DFT results

Task: estimate the DFT-r2SCAN result for Ca6Sn2NF (space group Fm-3m).
Answer: band-gap shift per unit pressure -27.9 meV/GPa, calculated band-gap deformation potential dE_g/d ln V 1.41 eV, calculated change in the smallest direct energy gap per unit volumetric strain 1.41 eV and hydrostatic bulk modulus 50.4 GPa